Simulation summary

dissociation of adsorbed Al(C2H5)I2 into adsorbed Al(C2H5)I and an adsorbed I atom on Al-terminated γ-TiAl(110) | rev-vdW-DF2 | aluminum-iodine distance in the activated complex (bond being broken): 3.19 Å | imaginary frequency of the transition state (magnitude, rigid slab): 17 cm⁻¹ | net Bader charge of the adsorbate at the transition state: -1.05 e | change in forward activation energy on including zero-point energy: 0.00 eV